formula  space group  system  theory  remark  E_f [eV/atom]
BaSnSe₂Te  -  atomically thin sheet  PET-OMat-S (machine-learned potential)  doubtful: it includes the strain energy of another functional's geometry  -0.6
Ti₂Nb₂VN₅  No. 160  -  LDA  -  -1.7
PbSi4C5  I-4m2  -  AM05  doubtful: it includes the strain energy of another functional's geometry  0.2
PbSiH₈  No. 38  -  r²SCAN  doubtful: it includes the strain energy of another functional's geometry  0.3
EuMn₄Al₈  No. 139  -  PBE+U  -  -0.3
WSnS₄  No. 156  -  optB88-vdW  -  -0.5
GaAl₃  No. 65  -  PBEsol  -  0.0
TaP (tantalum phosphide)  No. 194  -  MACE-MPA-0 (machine-learned potential)  -  -0.9